First-principles data

| Formula | System | Theory | Remark | Result |
|---|---|---|---|---|
| the gas-phase protolysis Ir(acac)3 + CH3OH → Ir(CH3O)(acac)2 + Hacac | Hacac: acetylacetone (enol), acac: acetylacetonate | PBE0-D3(BJ)//ωB97X-D3(BJ) | the same calculation in ωB97M-V missed its lab check on transition metals' reaction enthalpies | reaction enthalpy at 298 K 166.6 kJ/mol |
| tetragonal (P42/nmc) Hf0.5Zr0.5O2:Ca with Ca at a cation-site fraction of 6.25% and compensating V_O at an O-site fraction of 3.12% | in-plane cell vectors of the polar phase's (111) plane scaled by -2% biaxial strain, own orientation of lowest energy, one special quasi-random Hf15Zr15Ca2O62 cell | LDA | the same calculation in r2SCAN+rVV10 missed its lab check; the tetragonal cell is distorted, and is tetragonal only on average | energy relative to the polar Pca21 film -47.8 meV per formula unit |
| the aqueous conversion of [Sn(C2H3O2)2(OH)2(H2O)2] (octahedral, singlet, ligand bound by 2 carboxyl O) to [Sn(C2H3O2)2(OH)2(H2O)] (octahedral, singlet, ligand bound by 3 carboxyl O) | balanced by liquid water; ligand, in any protonation state: acetate | ωB97M-V/SMD//B3LYP-D4 with no outer waters | not checked against measurements | standard Gibbs energy change at 25 °C -4.9 kJ/mol |
| baddeleyite-type HfO2 | point defect Cd_{Hf}, charge -1, spin 1/2, about C1 symmetry, nucleus: Hf with 7 O at 2.04 to 2.25 Å, 2.13 Å from the atom with the most spin | r2SCAN on HSE06 geometries | this charge is never the stable one | net spin on the atom (in its Voronoi cell) -0.009 electrons |
| hydrogenated amorphous silicon carbide (SiC:H) with 42% H (modelled as Si40C44H60) | reaction Si-CH3 + HBr → Si-Br + CH4 of one molecule with one Si-CH3 bond, at one 1.87 Å bond picked for a low transition state, with the attacked Si bonded to 1 H and 3 C, and the leaving C to 3 H and 1 Si at angles of 107°, 112° and 114° to the bond | r2SCAN on r2SCAN+rVV10 geometries | barely checked against measurements; the glass is a bond-switching model; probably about 0.2 eV too low, to judge by coupled cluster on molecules; a higher saddle may lie on the way | transition-state energy (relative to the free gas and the empty glass) 1.09 eV; activation barrier (from the molecule's lowest state beside the bond) 0.70 eV |
| amorphous Ga-Zn oxide (Ga:Zn = 1:5) | O atom (neighbours Ga at 1.83 Å (which has 3 O), Zn at 1.95 Å (4 O), Zn at 1.99 Å (4 O); 2.48 Å from the defect) at an O vacancy holding one H (charge 0; as H on metal; the missing O was bonded to 1 Ga and 2 Zn; nearest metals Zn at 1.8 Å, Zn at 2.1 Å, Zn at 2.7 Å, Ga at 2.7 Å and Zn at 2.8 Å) | HSE06 on r2SCAN geometries | a learned potential made the glass; this form is never the stable one in HSE06 | net s spin on the atom (in its PAW sphere) 0.010 electrons; net p spin on the atom (in its PAW sphere) 0.112 electrons |
| In-Ga-O in the amorphous phase (In:Ga at. ratio 1:5) | O atom (bonded to 3 Ga at 1.82 to 1.89 Å), pristine, quenched model 6 | r²SCAN | such values missed their lab check; a learned potential made the glass | quadrupole coupling C_Q of ¹⁷O 5.20 MHz; field-gradient asymmetry η 0.59 |
| electron-impact appearance of WCl4(py)⁺ from gaseous WOCl4(py), with neutral O and 2 e⁻ as co-products | py: pyridine | ωB97M-V//ωB97X-D3(BJ) | not checked against measurements | thermochemical threshold energy at 0 K 12.98 eV |